Simulation summary

compound	theory	r(W-S), leaving ligand, reactant geometry [Å]	sum of Wiberg-Mayer bond orders to the leaving ligand	relaxed force constant of the bond that breaks [N/m]	Bader fragment charge of the leaving ligand before dissociation [e]	bond snapping energy (electronic, unrelaxed fragments) [kJ mol⁻¹]
gas-phase reaction WOCl4(SMe2) → WOCl4 + Me2S	PBE0-D3(BJ)	2.885	0.24	43	0.11	95